crystal, theory, remark, ΔE_ads from the free atom (negative = exothermic) [eV]
isolated O adatom on Ta(100), RPBE, not checked against measurements, -7.272
a single Ta adatom on Ir(100), PBEsol, the same calculation in r2SCAN+rVV10 missed its lab check on metal adatoms, -9.914
one Pd adatom on the clean monoclinic ZrO2(-111) surface, PBEsol, the same calculation in r2SCAN+rVV10 missed its lab check on metal adatoms, -2.344
"Mn single adatom on one-layer WS2, 3% biaxial stretch", rev-vdW-DF2, the same calculation in r2SCAN+rVV10 missed its lab check on metal adatoms; a closer site of lower spin may have been missed; functionals disagree on its spin, -0.692
single Co adatom on Mo(110) with 0.25 ML Au substituted into the top layer, r2SCAN+rVV10, this method missed its lab check on metal adatoms; functionals disagree on its spin; the added element's arrangement is assumed, -4.199
isolated P adatom on Ru(0001), RPBE, not checked against measurements, -5.151
isolated P adatom on W(211), RPBE, not checked against measurements, -5.540
single W adatom on Cu(100) with 0.25 ML Ni substituted into the top layer, PBEsol, the same calculation in r2SCAN+rVV10 missed its lab check on metal adatoms; functionals disagree on its spin; the added element's arrangement is assumed, -4.911
single Ti adatom on 1.5%-biaxially-tensile-strained graphene, rev-vdW-DF2, the same calculation in r2SCAN+rVV10 missed its lab check on metal adatoms; a closer site of lower spin may have been missed, -1.932
single F adatom on bare rutile TiO2(110), PBEsol, not checked against measurements; depends on the slab's thickness, -2.962
isolated Ni adatom on Rh(110), RPBE, the same calculation in r2SCAN+rVV10 missed its lab check on metal adatoms, -3.855
"Al single adatom on one-layer MoS2, 3% biaxial stretch", PBEsol, the same calculation in r2SCAN+rVV10 missed its lab check on metal adatoms, -2.017
"single H adatom on bare α-quartz SiO2(0001), closed by siloxane bridges", HSE06+D3(BJ)//r2SCAN+rVV10, not checked against measurements, -0.034
isolated Ni adatom on Au(100), PBEsol, the same calculation in r2SCAN+rVV10 missed its lab check on metal adatoms, -4.232
one Ag adatom on the clean monoclinic HfO2(-111) surface, rev-vdW-DF2, the same calculation in r2SCAN+rVV10 missed its lab check on metal adatoms, -0.690
a single In adatom on monolayer 1T-HfS2, r2SCAN+rVV10, this method missed its lab check on metal adatoms; may depend on the cell and k-mesh, -2.263
single W adatom on Al(111) with 0.25 ML Pb substituted into the top layer, r2SCAN+rVV10, "this method missed its lab check on metal adatoms; the adatom is metastable, as it's lower once it enters or rearranges the surface; the added element's arrangement is assumed", -4.772
a single Ta adatom on Hf(0001), r2SCAN+rVV10, this method missed its lab check on metal adatoms; the slab's magnetism may be an artefact, -5.869
isolated Bi adatom on Os(0001), RPBE, the same calculation in r2SCAN+rVV10 missed its lab check on metal adatoms, -3.708
single Na adatom on 1L h-BN, rev-vdW-DF2, the same calculation in r2SCAN+rVV10 missed its lab check on metal adatoms, -0.150
isolated Au atom adsorbed on α-Al2O3(0001) bearing 15.3 μ-OH groups per nm², HSE06+D3(BJ)//r2SCAN+rVV10, the same calculation in r2SCAN+rVV10 missed its lab check on metal adatoms, -0.782
isolated Ge adatom on Zn(0001), RPBE, not checked against measurements, -2.392
"single Ge adatom on θ-TaN(0001), with a full layer of NH in the places of the next N", rev-vdW-DF2, not checked against measurements; an idealized termination, -3.256
a single Sb adatom on bare GaAs(110), HSE06+D3(BJ)//r2SCAN+rVV10, not checked against measurements, -2.078
single Ge adatom on the bare Ti termination of TiN(111), RPBE, not checked against measurements; the program warned about an electronic state; the slab's magnetism may be an artefact, -4.290
individual Sn atom on an uncovered AlN(10-10) substrate, PBEsol, the same calculation in r2SCAN+rVV10 missed its lab check on metal adatoms, -3.002
isolated Mg adatom on Pd(100), r2SCAN+rVV10, this method missed its lab check on metal adatoms; the slab's magnetism may be an artefact, -3.404
isolated Sb adatom on Ni(100), RPBE, not checked against measurements, -3.975
isolated F adatom on Re(0001), r2SCAN+rVV10, not checked against measurements, -4.458
individual Ti atom on an uncovered TaC(100) substrate, rev-vdW-DF2, the same calculation in r2SCAN+rVV10 missed its lab check on metal adatoms; functionals disagree on its spin, -3.978
a single Sn adatom on Mg(0001), RPBE, the same calculation in r2SCAN+rVV10 missed its lab check on metal adatoms, -2.524
individual O atom on an uncovered TiC(100) substrate, r2SCAN+rVV10, not checked against measurements, -5.339